When tetragonal ordered HgS0.75Se0.25 (I4/mmm) (fixed Cd4S3Se cell) is calculated with PBEsol, the lowest optical-branch frequency at the BZ center (negative for an imaginary mode) is 42.69 1/cm.
When monoclinic niobium pentoxide (Nb2O5) (C2/m) (+1.6% [100] uniaxial strain) is calculated with PBEsol, the E_strain is 0.468 meV/atom and the uniaxial stress (tension positive) is 0.542 GPa.
We ran r²SCAN+rVV10 on tetragonal RhPt2Zn3 (P4/mmm) and found that its atomic volume is 13.6 Å³ per atom.
When hexagonal HfPt2Ga (P6_3/mmc) is calculated with PBEsol, the elastic stiffness constant C33 is 343.4 GPa, the elastic stiffness constant C44 is 60.35 GPa, the Poisson's ratio from the Hill-averaged bulk and shear moduli is 0.341, the longitudinal acoustic velocity (polycrystalline average) is 4.353 km/s, the transverse wave speed cT in a polycrystalline solid is 2.140 km/s and the Debye characteristic temperature from elastic data is 279.5 K.
We ran r²SCAN+D3(BJ)-ATM on orthorhombic Ta5Al (Cmmm) and found that its average DOS within approximately ±0.2 eV of the Fermi level is 0.918 states/eV per atom.
When tetragonal TiCrC (P4/nmm) is calculated with r²SCAN+rVV10, the calculated band gap is 0.00 eV.
When cubic LaNiSb (F-43m) is calculated with PBEsol, the D_calc is 7.640 g cm⁻³, the average nearest-neighbour interatomic distance is 2.825 Å, the lattice constant a is 6.524 Å and the mean La-site bond distance (CN = 4) is 2.825 Å.
When TiPtHg (P4/nmm) (+3.6% shear strain between [100] and [001]) is calculated with HSE06, the lowest optical-branch frequency at the BZ center (negative for an imaginary mode) is 39.01 1/cm.
We ran r²SCAN on tetragonal Sr4SnTe5 (I4/mmm) and found that its atomic volume is 36.8 Å³ per atom.
We ran r²SCAN on ferroelectric lithium niobate ((11-20)-plane biaxial strain: -1%) and found that its E_strain is 1.698 meV/atom and its avg. in-plane stress (+ = tension) is -2.607 GPa.
We ran LDA on MgGa2 (C2/c) (remark: doubtful: it includes the strain energy of another functional's geometry) and found that its formation energy is -0.05 eV atom⁻¹. When MgGa2 (phase not stated) is measured, the formation enthalpy is -27.72 kJ/mol (derived from measured fusion and liquid mixing enthalpies, fusion and mixing calorimetry).
When MgCd7SSe7 (P3m1) is calculated with WC, the hole effective mass mh* harmonically averaged over directions is 0.273 m₀.
When Zn2P (Fm-3m) is calculated with r²SCAN, the D_calc is 5.223 g cm⁻³, the average nearest-neighbour interatomic distance is 2.556 Å, the lattice constant a is 5.903 Å and the mean Zn-site bond distance (CN = 4) is 2.556 Å.
When orthorhombic Au6LiAg (Cmmm) (+1.5% [010] uniaxial strain) is calculated with MACE-MPA-0 (machine-learned potential), the atomic volume is 17.7 Å³ per atom.
When tetragonal MoRuNi2 (I-4m2) is calculated with r²SCAN+rVV10, the formation energy is 0.00 eV atom⁻¹.
We ran PBEsol on monoclinic PbSi3Ge4 (Pm) and found that its atomic volume is 23.5 Å³ per atom.
We ran PBEsol on Cs2Hg3Zr2S8 (P-1) and found that its transverse wave speed cT in a polycrystalline solid is 1.203 km/s and its Debye characteristic temperature from elastic data is 131.0 K.
When orthorhombic YScPdZn (Amm2) is calculated with r²SCAN+SOC, the atomic volume is 20.9 Å³ per atom.
We ran GAM on tetragonal Mg2SiTe4 (I-42m) and found that its electron band mass is 0.82 m₀.
We ran rMS-RPBEl on B2 NiMn (+1.5% [001] uniaxial strain) and found that its calculated band gap is 0.00 eV. Experimentally, unstrained NiMn (L1_0, P4/mmm) has a band gap of 0 eV (a metal, no gap).
We ran r²SCAN on orthorhombic Mo3B4 (Immm) (fixed Ta3B4 cell) (remark: without LO-TO splitting) and found that its highest-frequency Γ mode without LO–TO splitting is 712 1/cm.
When trigonal ordered PtSe1.5Te0.5 (P3m1) is calculated with r²SCAN+D3(BJ), the lowest optical-branch frequency at the BZ center (negative for an imaginary mode) is 34.22 1/cm.
When orthorhombic La2AlSi (Amm2) is calculated with PBEsol, the average DOS within approximately ±0.2 eV of the Fermi level is 0.936 states/eV per atom, the Fermi velocity averaged over the Fermi surface is 2.596 10⁵ m/s, the G_Hill is 22.45 GPa, the Hill-averaged Young's modulus is 59.58 GPa, the Poisson's ratio from the Hill-averaged bulk and shear moduli is 0.327 and the longitudinal acoustic velocity (polycrystalline average) is 4.077 km/s.
We ran PET-OMAD-S (machine-learned potential) on monoclinic Ag2GeS3 (Cc) ((010)-plane biaxial strain: -0.5%) and found that its E_strain is 0.318 meV/atom and its avg. in-plane stress (+ = tension) is -0.453 GPa.